Q: What does r²SCAN with HSE06 band edges give for the B self-interstitial in monoclinic Li2B6O9F2 (Cc) (remark: further charges may be stable)?
A: The unpaired electrons (charge +3) is 0.00, the unpaired electrons (charge +1) is 0.00, the unpaired electrons (charge 0) is 1 and the unpaired electrons (charge -1) is 0.00.

Q: What does DFT-r2SCAN give for the tetragonal DyRh2Ge2 (001) surface (I4/mmm) (top layer Dy, then Ge)?
A: The work function is 2.7 eV.

Q: What does DFT-r2SCAN give for the rhombohedral Ba2Cu2IrO6 (10-11) surface (R-3m) (top layer Cu, then BaO3)?
A: The tensile surface stress averaged over directions is -1.2 N/m.

Task: estimate the DFT-HSE06 result for the (100) surface of SnP2O3Cl8 (P-1) (ending in Cl over Cl and Cl, from the bulk band edges).
Answer: ionization energy 7.9 eV

Task: estimate the DFT-r2SCAN result for the (0001) surface of Sc3O (P63/mcm) (ending in half a plane of O over 3 Sc).
Answer: outer atoms move out from slab middle (O) -0.15 Å

Q: What does DFT-r2SCAN give for the orthorhombic Ru7IrO16 (011) surface (Immm) (top layer a half layer of RuO2, then O, Ru, O, RuO2, O, Ru, O and IrO2)?
A: The outer atoms move out from slab middle (O) is 0.27 Å and the outer atoms move out from slab middle (Ru) is -0.22 Å.

Task: estimate the r²SCAN with HSE06 band edges result for the P vacancy in monoclinic MgSiAsP (Cc) (remark: further charges may be stable).
Answer: transition level above valence band (+3/+1) 0.16 eV, transition level below conduction band (+3/+1) 1.70 eV, transition level above valence band (+1/0) 0.94 eV, transition level below conduction band (+1/0) 0.92 eV, transition level above valence band (0/-1) 1.26 eV and transition level below conduction band (0/-1) 0.60 eV

Task: estimate the DFT-HSE06 result for a pair made of the S vacancy and Mo incorporated on the W sublattice in 2H-WS2.
Answer: net spin moment (charge 0) 0 μB and net spin moment (charge -1) 1 μB

Q: What does DFT-r2SCAN give for the monoclinic Y6Ir2O (001) surface (P21/c) (top layer a half layer of O, then 2 Y)?
A: The work function is 2.9 eV.

Q: What does r²SCAN+rVV10 give for orthorhombic InAlS3 (Cmc21)?
A: The exfoliation energy is 16.0 meV/Å², the exfoliation energy is 37 meV/atom, the layer ionisation energy is 7.24 eV, the layer electron affinity is 4.45 eV and the layer thickness between outermost nuclei is 7.12 Å.

Task: estimate the DFT-HSE06 result for the (10-1) face of monoclinic Zn2(BO3)(OH) (P21) (top layer OH, then Zn, from the bulk band edges).
Answer: electron affinity 1.5 eV

Task: estimate the DFT-r2SCAN result for the (0001) surface of HoCuSi (P63/mmc) (ending in Ho over CuSi).
Answer: work function 3.4 eV